zirconium boride Zr2B (R3m, #160)
functional: DFT (LDA)
density of states within about 0.4 eV of the Fermi level: 0.848 states/eV per atom